DFT results

| Crystal | Case | Theory | Remark | ²⁷Al isotropic hyperfine coupling constant [MHz] | Axial part b of the aluminum-27 hyperfine interaction (A∥ = A_iso + 2b) [MHz] |
|---|---|---|---|---|---|
| aluminum nitride | Ca substitutional on Al, charge +1, spin 1, about Cs symmetry, nucleus: Al with 4 N at 1.86 to 1.91 Å, 1.91 Å from the atom with the most spin, mean of 2 alike | PBEsol on HSE06 geometries | the isotropic part lacks core polarization | -8.39 | 0.26 |